[r2SCAN ΔSCF on r2SCAN+rVV10 geometries] bare monoclinic-phase HfO2 (-111) substrate, surface O atom (bonded to 2 Hf, and to Si of the adsorbate; 0.1 Å above the adsorbate-free surface's top heavy atom) beside reacted SiCl4 (split into Cl3Si (on Hf and O) and Cl (on Hf)), 0.76 nm⁻² coverage (remark: its lab check passed, but had no case like this; other products may be lower): O 1s binding energy (referenced to the vacuum level of the adsorbate-free surface, calibrated to one measured line) = 537.04 eV, O 1s binding energy shift relative to the substrate peak = 1.55 eV, O 1s initial-state shift vs. the substrate line = 0.82 eV, final-state (screening) contribution to the O 1s binding energy shift from the substrate line = 0.73 eV
[r2SCAN + Boltzmann transport with a constant relaxation time] SrPd5 in P6/mmm, hexagonal, DFT-r2SCAN optimised crystal structure (remark: this method missed its lab check on Hall coefficients for a constant mean free path; the mean Hall coefficient's sign depends on the scattering that is assumed): ordinary Hall coefficient for B ∥ a and ω_cτ ≪ 1 at 295 K (R_H < 0 for electrons) = -1.03 ×10⁻¹⁰ m³/C, ordinary weak-field Hall coefficient at 295 K with the field along the c axis (negative for electron-like carriers) = 0.734 ×10⁻¹⁰ m³/C, directionally averaged low-field Hall coefficient R_0 at T = 295 K = -0.442 ×10⁻¹⁰ m³/C
[ωB97M-V//ωB97X-D3(BJ)] gaseous La(OH), name: hydroxolanthanum (remark: not a one-electron transition, so may not be a spectrum's first strong band): energy change of the cation on relaxation from the neutral geometry = -0.03 eV
[r2SCAN-D4//PBE0-D3(BJ)] gas-phase reaction Al(EtCp)(CH3)2 → Al(cyclo[C(CH2)CHCHCHCH])(CH3)2 + CH3 (remark: not checked against measurements): molar enthalpy of reaction at 298 K = 274.8 kJ mol⁻¹
[rev-vdW-DF2] OH-terminated α-quartz SiO2(0001) with 9.7 geminal OH groups per nm², ordered monolayer of the aminosilane C16H21NSi (O-H* + R-SiMe2(NMe2) → O-SiMe2R* + HNMe2, R = biphenyl-4-yl), coverage 3.25 molecules nm⁻², 2 per surface cell (remark: this kind of calculation missed its lab check; such changes were mostly too negative): coating-induced vacuum level shift without band bending = -1.57 eV
[harmonic transition-state theory on RPBE//rev-vdW-DF2] reaction Al(iPr-amd)I* → Al(iPr-amd)* + I* on Al-terminated θ-CuAl2(001), iPr-amd: N,N'-diisopropylacetamidinate: log₁₀ of the forward rate constant k_f (s⁻¹) at 200 °C = 7.8, log₁₀ of the forward rate constant k_f (s⁻¹) at 300 °C = 8.6, log₁₀ of the forward rate constant k_f (s⁻¹) at 400 °C = 9.2, 300 °C reverse rate constant per site at unit coverages, log10(k/s⁻¹) = 10.3
[r2SCAN+rVV10] bare Ru(0001), band of the skeletal bend at C bonded to two C and N (mixed with the skeletal bend at CH bonded to two C and Ru; the 3rd highest in wavenumber of 3 such; one mode per cell) at the reacting site after the step aniline → NHPh* + H* (aniline dissociates at a bond to H), 1.0 nm² cell (remark: such values missed their lab check in r2SCAN+rVV10; the product may have lower forms): vibrational frequency in the harmonic approximation = 409 cm-1, harmonic frequency with H replaced by D = 367 cm-1
[r²SCAN] InGaZnO4 quenched into the amorphous state at 270 K ps⁻¹, In atom (bonded to 6 O; 2.49 Å from the defect) at interstitial H (charge +1; as a hydroxyl; nearest metals In at 2.5 Å, Zn at 2.5 Å, Zn at 2.7 Å, Zn at 2.7 Å and In at 2.7 Å) (remark: such values missed their lab check, which had only other elements; a learned potential made the glass): ¹¹⁵In quadrupolar coupling constant C_Q = -100 MHz, asymmetry parameter η of the electric field gradient tensor = 0.75
[transition-state theory on rev-vdW-DF2//r2SCAN+rVV10] otherwise Cl-terminated Si(001)-(2×1), reaction Si2H6(g) → Si2H5* + H* (dissociative adsorption) at the two atoms of one dimer (bare Si and bare Si), 2.36 nm² simulation cell (remark: r2SCAN+rVV10 missed its lab check on barriers): log10 r (r in s⁻¹ per free site), from the gas phase at 1 Torr and 400 °C = 3.7, log10 r (r in s⁻¹ per free site), from the gas phase at 1 Torr and 600 °C = 3.2, log10 r (r in s⁻¹ per free site), from the gas phase at 1 Torr and 800 °C = 3.0, log10 r (r in s⁻¹ per free site), from the gas phase at 1 Torr and 1000 °C = 2.9, log10 of the rate coefficient in s⁻¹ for crossing the barrier out of the adsorbed state at 400 °C = 10.2, log10 of the rate coefficient in s⁻¹ for crossing the barrier out of the adsorbed state at 600 °C = 10.7
[harmonic transition-state theory on optB88-vdW//rev-vdW-DF2] the reaction Al(CH3)3* → Al(CH3)2* + CH3* on Mo(110) precovered with 10.7 F per nm², 1.12 nm² cell (remark: the same calculation in rev-vdW-DF2 missed its lab check on clean surfaces' barriers; the layer rearranges into a higher form than its reference, and a lower one may exist; the layer has a lower arrangement that the search missed; the saddle has no imaginary mode on a rigid slab; may be too fast, as any rise to the separated fragments isn't counted): log₁₀ of the forward rate constant k_f (s⁻¹) at 200 °C = 10.0, log₁₀ of the forward rate constant k_f (s⁻¹) at 300 °C = 10.4, log₁₀ of the forward rate constant k_f (s⁻¹) at 400 °C = 10.7
[r2SCAN on HSE06 geometries] h-BN, vacant B site (VB), at the measured lattice, charge -2, spin 1/2, about Cs symmetry, nucleus: B with 3 N at 1.40 to 1.49 Å, 1.4 Å from the atom with the most spin, mean of 2 alike: nuclear quadrupole coupling constant of ¹¹B = 3.48 MHz, net spin within the atom's Voronoi cell = 0.009 electrons
[PBEsol + Boltzmann transport] Si-terminated C54 TiSi2(111) with a flat, clean surface, cut with its top layer 0.33 Å above the next (Ti) layer, primitive surface cell, with a the shortest axis and c the longest (remark: the same calculation in r2SCAN missed its lab check on pure metals): diffusivity of surface scattering, 1 - p (0 if perfectly specular) = 0.478, surface-scattering contribution to the resistivity–thickness product per surface, thick-film limit, averaged over current directions = 11.64 μΩ cm nm, (ρ_film − ρ_0)·t/2 for a thick film with two identical surfaces, j ∥ [1-10] = 12.17 μΩ cm nm, added resistivity times thickness per surface of a thick film (current perpendicular to [1-10]) = 11.11 μΩ cm nm, drift-momentum loss fraction 1 − p on electron scattering, as calculated before relaxation (specular = 0) = 0.492, thickness-normalized surface resistivity contribution, Δρ·t per surface, thick film, hypothetical perfectly diffuse surface = 24.38 μΩ cm nm
[rev-vdW-DF2//r2SCAN+rVV10] amorphous Al2O3 with 7.2 OH/nm², reaction O-[C3H9Si]* + MoOF4 → O-MoOF3* + [C3H9Si]F at a full inhibitor layer of (dimethylamino)trimethylsilane (bound by SiMe3(NMe2) + H* → SiC3H9* + C2H7N; 2.7 per nm²), less one molecule per cell,, 1.11 nm² periodic slab model (remark: not checked against measurements; an unconfirmed saddle; one patch of a glass that a learned potential made; the slab has a lower form): transition-state energy relative to the separated reactants = -0.27 eV, surface reaction barrier starting from the adsorbed state = 0.95 eV
[r2SCAN with semicore states] amorphous In-Ga-Zn-O (In:Ga:Zn = 4:2:3), In atom (bonded to 6 O at 2.14 to 2.37 Å), no defects, quench #1 (remark: such values missed their lab check, which had only other elements; a learned potential made the glass): ¹¹⁵In quadrupolar coupling constant C_Q = 199 MHz
[r2SCAN+rVV10] NiCl2 surface with (10-14) orientation, reaction Ni* + 2 Cl* + SMe2(g) → Ni vacancy + NiCl2(SMe2)(g) at a top Ni atom (originally bonded to 5 Cl), in-plane supercell area: 1.44 nm2 (remark: not checked against measurements): total reaction energy per atom removed = 2.15 eV
[r2SCAN+rVV10] bare copper(111), TaCl5 adsorbed, 0.88 nm² periodic slab model: difference in cell dipole moment, after minus before adsorption (positive if its positive end points outward) = -0.15 e Å, Δφ on adsorption = 0.33 eV, adsorption-energy ZPE correction = -0.01 eV, harmonic adsorption entropy at 250 °C and 1 bar = -167 J/(mol K)
[PBE0-D3(BJ)//ωB97X-D3(BJ)] an intermediate of the gas-phase ligand exchange Nb(CH3)3Cl2 + AlH3 → NbH(CH3)3Cl + AlH2Cl, singlet, with both the old and the new bonds (remark: not checked against measurements): ΔH(298 K) relative to separated reactants = -108.6 kJ mol⁻¹
[rev-vdW-DF2//r2SCAN+rVV10] amorphous Si3N4 with 4.3 NH2 and 4.3 NH per nm², reaction N-H* + HfCl4 → N-HfCl3* + HCl at a full inhibitor layer of HCOOH (bound by HCOOH + NH2* → CHO2* + NH3; 4.3 per nm²), less one molecule per cell,, 1.16 nm² cell (remark: not checked against measurements; its edge-sharing tetrahedra may be unusually reactive; one patch of a glass that a learned potential made; the slab has a lower form): transition-state energy relative to the separated reactants = 0.19 eV, surface reaction barrier starting from the adsorbed state = 1.47 eV, ΔE‡ shift of the TS level by the inhibitor (inhibited − uninhibited, best site on each) = 1.26 eV, E(adsorbed products) − E(separated reactants) = 0.01 eV, reaction energy from the separated reactants to the separated products = 0.46 eV
[ωB97M-V//ωB97X-D3(BJ)] dissociative ionization of gaseous Ir(CO)2(NO) by electron impact to give Ir(CO)2 + NO⁺ + 2 e⁻ (remark: not checked against measurements): thermochemical threshold at 0 K = 11.04 eV
[HSE] anatase TiO2 in I41/amd, tetragonal, substitutional Cu impurity at the Ti site (CuTi), charge 0, spin 3/2, about C2v symmetry, nucleus: Cu with 6 O at 1.96 to 2.02 Å, part of the defect and with the most spin (remark: not checked against measurements; a lower, rearranged state exists): C_Q(⁶³Cu) = -12.7 MHz, η_Q = 0.21
[PBE0-D3(BJ)//ωB97X-D3(BJ)] gaseous Ph, name: phenyl radical (remark: not checked against measurements): VIE = 9.16 eV, vertical EA = 0.49 eV, anion VDE = 1.29 eV
[HSE] F_Te in free-standing monolayer 2H-MoTe2: stable charge state at midgap Fermi level = 0.00 e, upper end of the range of stable charges = 1 e, lower limit of the stable charge-state range = -1 e
[PBE0-D3(BJ)//ωB97X-D3(BJ)] gas-phase dissociative electron attachment e⁻ + TeMe(SiH3) → Te(SiH3) + CH3⁻ (remark: not checked against measurements): thermochemical threshold at 0 K = 2.26 eV
[PBEsol + transition-state theory with r2SCAN vibrations] Ru2Si in Pnma, orthorhombic, vacant Si site (VSi) (remark: the same calculation in r2SCAN missed its lab check on diffusion in compounds; its lowest form is Ru vacancy plus Ru on Si's site): base-10 logarithm of the b-axis defect diffusivity in cm²/s at 300 °C = -18.2
[PBEsol ΔSCF on r2SCAN+rVV10 geometries] (111) facet of MgO, hydroxylated to 13.1 bridging OH per nm², Cl atom (bonded to Ti; accepting an H bond from O; one of 4 alike) of intact adsorbed TiCl4, 1.09 nm⁻² coverage (remark: its lab check passed, but had no case like this; a bond of the surface opens): Cl 2p3/2 binding energy (referenced to the vacuum level of the adsorbate-free surface, calibrated to one measured line) = 201.07 eV
[r²SCAN] amorphous In-Ga-Zn-O (In:Ga:Zn = 1:3:6), O atom (bonded to 1 Ga and 3 Zn at 1.83 to 2.25 Å), no defects, quench #1 (remark: such values missed their lab check; a learned potential made the glass): ¹⁷O QCC (C_Q) = 2.65 MHz, asymmetry parameter η of the electric field gradient tensor = 0.70
[r²SCAN] amorphous Ga2O3, O atom (bonded to 3 Ga; 3.55 Å from the defect) at an O vacancy (charge 0; the missing O was bonded to 3 Ga; nearest metals Ga at 1.6 Å, Ga at 1.6 Å, Ga at 1.9 Å, Ga at 3.4 Å and Ga at 3.5 Å) (remark: such values missed their lab check; a learned potential made the glass): ¹⁷O QCC (C_Q) = 5.42 MHz, asymmetry parameter η of the electric field gradient tensor = 0.12
[transition-state theory on optB88-vdW//r2SCAN+rVV10] bare tungsten(110), reaction AlMe3 → AlMe2* + Me* (AlMe3 = trimethylaluminium) at a full inhibitor layer of bis(dimethylamino)dimethylsilane (bound by SiMe2(NMe2)2 → SiC4H12N* + C2H6N*; 1.3 per nm²), less one molecule per cell,, 1.48 nm² supercell, gas pressure 10 Pa (remark: not checked against measurements; from a constrained structure, not a true saddle; with estimated vibrations): log10[k(250 °C)/s⁻¹] for the adsorbed precursor state reacting = 9.9
[r²SCAN] amorphous In-Ga-Zn-O (In:Ga:Zn = 1:1:4), Zn atom (bonded to 4 O; 2.03 Å from the defect) at an O vacancy (charge +2; the missing O was bonded to 2 In, 1 Ga and 1 Zn; nearest metals In at 1.9 Å, Zn at 2.0 Å, Ga at 2.4 Å, In at 2.6 Å and Zn at 3.2 Å) (remark: such values missed their lab check; a learned potential made the glass): zinc-67 quadrupolar coupling C_Q = 36.5 MHz, asymmetry parameter η of the electric field gradient tensor = 0.57
[LAK on r2SCAN geometries] amorphous In-Ga-Zn-O (In:Ga:Zn = 3:1:2), Zn atom (bonded to 4 O at 1.89 to 2.08 Å), no defects, quench #1 (remark: such values missed their lab check; a learned potential made the glass): zinc-67 quadrupolar coupling C_Q = -26.8 MHz
[transition-state theory on HSE06-D3(BJ)//r2SCAN+rVV10] Cu2O(100) with a bridging OH density of 5.6 nm⁻², as a model of the native oxide on Cu, reaction butanal → C4H7O* + H* (by C-H scission), 1.43 nm² supercell, gas pressure 10 Pa (remark: r2SCAN+rVV10 missed its lab check on sticking probabilities; a by-product's leaving isn't counted; the product can fall back, so it assumes a further step that takes 1 s; with estimated vibrations): log10 of the site-normalised net rate (s⁻¹) at 150 °C, parallel reactions not considered = -14.0, log10 of the site-normalised net rate (s⁻¹) at 250 °C, parallel reactions not considered = -14.1, log10 of the site-normalised net rate (s⁻¹) at 350 °C, parallel reactions not considered = -14.2, log10 of the site-normalised net rate (s⁻¹) at 450 °C, parallel reactions not considered = -14.2
[r2SCAN+rVV10] vacuum-separated HfO2 (001) slab containing 6 cation planes and constructed from the non-centrosymmetric orthorhombic structure (space group Pca2_1), bulk P ∥ c, 1×2 cell, 2 × [OH⁻(ads) on the +P face, H⁺(ads) on the −P face] + 2 In_Hf + 1 V_O per 52 Å² cell, central layers doped (remark: not checked against measurements): solution energy (taking up bixbyite In2O3 and giving off monoclinic HfO2) = 0.166 eV per In